Formula  Symmetry  Theory  Result
Al₂HgCsCl₈  R3̄, no. 148  r²SCAN+rVV10  electron effective mass for density of states calculations 1.4 mₑ; effective conduction band density of states (300 K) 4.4e+19 cm⁻³; E(next same-spin CB) − E(lowest CB) 3.87 eV; energy distance to the bottom of the conduction band of opposite spin 3.79 eV; m_h 15 mₑ; m_h* (DOS) 13 mₑ
XeF₂N₂O₄  P1̄, no. 2  r²SCAN+rVV10  electron effective mass for density of states calculations 2.1 mₑ; effective conduction band density of states (300 K) 7.8e+19 cm⁻³; gap to the next-higher conduction band 0.52 eV; m_h 2.1 mₑ; m_h* (DOS) 2.6 mₑ; N_V (300 K) 1.1e+20 cm⁻³
LiMnF5  Pmmn  r²SCAN+U  electron effective mass for density of states calculations 5.1 mₑ; effective conduction band density of states (300 K) 2.9e+20 cm⁻³; E(next same-spin CB) − E(lowest CB) 0.00 eV; m_h 7.2 mₑ; m_h* (DOS) 9.1 mₑ; N_V (300 K) 6.9e+20 cm⁻³
Mn₂CaCl₆  C2/m, no. 12  r²SCAN+U+rVV10  electron effective mass for density of states calculations 1.7 mₑ; effective conduction band density of states (300 K) 5.7e+19 cm⁻³; E(next same-spin CB) − E(lowest CB) 0.18 eV; energy distance to the bottom of the conduction band of opposite spin 0.26 eV; m_h 2.3 mₑ; m_h* (DOS) 4.5 mₑ
Zn(NH3)2Cl2  Ima2  r²SCAN+rVV10  electron effective mass for density of states calculations 0.41 mₑ; effective conduction band density of states (300 K) 6.6e+18 cm⁻³; gap to the next-higher conduction band 1.56 eV; m_h 1.6 mₑ; m_h* (DOS) 2.1 mₑ; N_V (300 K) 7.6e+19 cm⁻³
C₁₆H₁₂CdN₁₀S₂  P1̄, no. 2  r²SCAN+rVV10  electron effective mass for density of states calculations 5.3 mₑ; effective conduction band density of states (300 K) 3.1e+20 cm⁻³; gap to the next-higher conduction band 0.23 eV; m_h 13 mₑ; m_h* (DOS) 11 mₑ; N_V (300 K) 9.2e+20 cm⁻³
RuTlBrCl₆  P1, no. 1  r²SCAN+rVV10  electron effective mass for density of states calculations 10 mₑ; effective conduction band density of states (300 K) 8.4e+20 cm⁻³; E(next same-spin CB) − E(lowest CB) 0.00 eV; m_h 4.4 mₑ; m_h* (DOS) 6.0 mₑ; N_V (300 K) 3.7e+20 cm⁻³
Mg₃Se₂S  Immm, no. 71  r2SCAN meta-GGA  electron effective mass for density of states calculations 0.66 mₑ; effective conduction band density of states (300 K) 1.3e+19 cm⁻³; gap to the next-higher conduction band 1.66 eV; m_h 0.73 mₑ; m_h* (DOS) 2.6 mₑ; N_V (300 K) 1.1e+20 cm⁻³
Sr₃P₃N₇  P2/c, no. 13  r2SCAN meta-GGA  electron effective mass for density of states calculations 2.0 mₑ; effective conduction band density of states (300 K) 7e+19 cm⁻³; gap to the next-higher conduction band 0.09 eV; m_h 1.7 mₑ; m_h* (DOS) 3.8 mₑ; N_V (300 K) 1.9e+20 cm⁻³
GaNa₂BS₄  I4̄, no. 82  r2SCAN meta-GGA  electron effective mass for density of states calculations 0.63 mₑ; effective conduction band density of states (300 K) 1.2e+19 cm⁻³; gap to the next-higher conduction band 0.22 eV; m_h 0.71 mₑ; m_h* (DOS) 0.71 mₑ; N_V (300 K) 1.5e+19 cm⁻³
N₂H₈S₂O₅  Pnma, no. 62  r²SCAN+rVV10  electron effective mass for density of states calculations 5.0 mₑ; effective conduction band density of states (300 K) 2.8e+20 cm⁻³; gap to the next-higher conduction band 0.00 eV; m_h 11 mₑ; m_h* (DOS) 11 mₑ; N_V (300 K) 9.3e+20 cm⁻³
Li3BaReN3  R-3  r2SCAN meta-GGA  electron effective mass for density of states calculations 2.8 mₑ; effective conduction band density of states (300 K) 1.2e+20 cm⁻³; gap to the next-higher conduction band 0.30 eV; m_h 1.3 mₑ; m_h* (DOS) 5.3 mₑ; N_V (300 K) 3.1e+20 cm⁻³